a-SiO2 slab with 4.1 surface OH per nm², reaction [C6H5N]H* + MoO2Cl2 → [C6H5N]MoO2Cl* + HCl at a full inhibitor layer of aniline (bound by aniline + OH* → C6H6N* + H2O; 3.4 per nm²), 1.45 nm² cell / r²SCAN+rVV10 (remark: not checked against measurements; one patch of a glass that a learned potential made; the slab has a lower form) / apparent barrier (transition state vs. separated reactants): 1.08 eV / barrier height measured from the adsorbed state: 1.68 eV / reaction energy from the separated reactants to the adsorbed products: 0.72 eV / reaction energy from the separated reactants to the separated products: 0.64 eV